Within r²SCAN, the (001) surface of rock-salt ZrC in Fm-3m (11.7 Å film) is found to have a DOS within ~0.2 eV of EF of 0.143 states/eV per atom.